DFT results

(11$\bar{2}$0)-oriented Bi1 In2 P1 surface in R3m, 4.4 Å thin film / PBEsol / mean distance to the nearest neighbour 2.592 Å / distance between the film's outermost nuclei 3.326 Å / shortest distance between two atoms 2.494 Å
Zn3CdO4 in Pm-3m / r2SCAN / density 7.223 g/cm³ / mean distance to the nearest neighbour 2.204 Å / lattice constant a 4.408 Å / mean distance from Cd to its 6 nearest neighbours 2.204 Å / mean distance from Zn to its 6 nearest neighbours 2.204 Å
(11$\bar{2}$0)-oriented Al1 F1 Hf1 N2 surface in P$\bar{6}$m2, 8.3 Å thin film / optB88-vdW / electron affinity 3.75 eV
(1 1 1)-oriented B32 LiZn surface, 14.2 Å thin film / revPBE / calculated band gap 0.00 eV
ordered WS$_{1.5}$Te$_{0.5}$ in Pmn2$_1$, atomically thin sheet, 2 ML / PBE+D3(BJ) / calculated band gap 0.68 eV
Al6 As4 P1 Sb1 in C222 / r2SCAN / volume 23.4 Å³ per atom
ZrTi2N3 in Immm / PBEsol (remark: doubtful: it includes the strain energy of another functional's geometry) / energy of formation -1.89 eV per atom
(0001)-oriented hcp ruthenium surface in P6$_3$/mmc, 4.2 Å thin film / r2SCAN / work function 5.03 eV [measured: work function 5.52 eV (single crystal, (0001) face, photoemission)]
ordered CdAl$_{1.5}$In$_{0.5}$O$_4$ in R$\bar{3}$m / HSE06@PBE / calculated band gap 3.30 eV
ordered NiGe$_{0.5}$Si$_{0.5}$ in P2$_1$/m / PBEsol / shortest distance between two atoms 2.265 Å
Si5C2Ge3 in Imm2, (100) surface, 5.2 Å film / LDA / density of states within about 0.2 eV of the Fermi level 0.285 states/eV per atom
β-indium monoselenide, neutral In antisite on the Se site (In$_\text{Se}$), in the indium-rich limit, using a cell of 32 atoms / PBE+D3(BJ) / defect formation energy 1.64 eV
Ga3AlN2As2 in Cmm2, neutral As-on-Ga antisite (site 1 of 2), 32-atom cell, from the pure elements / RPBE (remark: doubtful: it includes the strain energy of another functional's geometry) / defect formation energy 1.47 eV
Se4 Sn1 Ti1 in P2/m, atomically thin sheet, 1 layer thick / PBE+D3(BJ) / energy of formation -0.58 eV per atom
ordered Ta$_{0.5}$Nb$_{0.5}$N in Pmm2, substitutional O impurity at the N site (O$_\text{N}$) (next to 2 Nb and 4 Ta), O doping level: 25% / PBE (remark: doubtful) / density of states within about 0.4 eV of the Fermi level 0.336 states/eV per atom
CsCl-type cobalt aluminide, substitutional Ni impurity at the Co site (Ni$_\text{Co}$), Ni doping level: 25% / PBE / density of states within about 0.4 eV of the Fermi level 0.516 states/eV per atom / spin polarisation near the Fermi level 16.31 % / net spin moment of the cell 0.844 μB / largest spin moment on one atom 0.285 μB
Mo3 S4 Se2 in Cm / PBE+D3(BJ) (remark: doubtful) / mean electron mass 0.61 electron masses
Hf2 S6 Zr1 in P$\bar{3}$1m, atomically thin sheet, 2 ML / PBE+D3(BJ) / ionization potential 6.33 eV
SrPd2Ge2 in I4/mmm, As substituting for Ge, 25% As / LDA / density of states within about 0.4 eV of the Fermi level 0.524 states/eV per atom
Ba4 Cl5 F3 in Pm / PBEsol / mean electronic relative permittivity 3.088 / long-wavelength refractive index (mean over directions) 1.757
Bi$_2$S$_3$ (bismuth(III) sulfide) in R$\bar{3}$m, atomically thin sheet, 1 layer thick / r2SCAN+D3(BJ) / cleavage energy 0.30 J/m²
Co2 Ni1 S2 Sn2 in C2/m / PBEsol / volume 15.2 Å³ per atom
orthorhombic tridymite (silica) in C222$_1$, (1 1 0) slab, 4.4 Å thin film / r2SCAN / ionization potential 8.76 eV [measured: SiO2 (amorphous): ionisation energy 9.4 eV]
Cu2SiO4 in I41/amd / vdW-DF-cx / density of states within about 0.4 eV of the Fermi level 0.610 states/eV per atom / largest spin moment on one atom 0.002 μB